Calculated properties

Compound  Space group  System  Functional  Calculated band gap [eV]
HgCd₂O₃  Imm2  (010) face, 5.4 Å thin film  HSE06  1.37
YCoGe2  Cmcm  (001) surface, 4.1 Å film  SOGGA  0.00